Hf₂Pt₁₂AlGa in I4/mmm, No. 139 / SevenNet-l3i5 (machine-learned potential) / energy of formation -0.85 eV/atom
ZrNiSi in P4/nmm, No. 129 / r²SCAN / energy of formation -0.90 eV/atom